1. β-Li₃TaO₄ (space group C2/c), H interstitial (Hᵢ): the study of a defect in HSE06 (on r2SCAN+rVV10's structures) EC − ED of interstitial hydrogen (HSE06) 1.44 eV, EA − E_VBM of the defect (HSE06) 4.76 eV, deepest defect level from the nearest band edge (HSE06) 1.44 eV